Computed values

* the transition state of the gas-phase protolysis Hf(NH2)Cl3 + NH3 → Hf(NH2)2Cl2 + HCl, singlet path: ωB97X-D3(BJ) interatomic distance R(Hf-Cl) of the cleaving bond 3.01 Å, Mayer bond order of the breaking Hf–Cl bond 0.19, interatomic distance R(H-N) of the cleaving bond 2.70 Å, Mayer bond order of the breaking H–N bond 0.00, r(Hf–N) for the bond being formed 2.03 Å, Mayer bond order (MBO) of the Hf–N bond being formed 1.11